With PBE, we obtain for ScNbFe4 (space group P-6m2) a formation energy from the elements of -0.2 eV atom⁻¹.
Calculations on molybdic anhydride-II with LDA (remark: doubtful: it includes the strain energy of another functional's geometry) yield a formation energy from the elements of -2.2 eV atom⁻¹. When MoO3 (orthorhombic, Pnma) is measured, the formation enthalpy is -745 kJ/mol, or -1.93 eV/atom (298 K).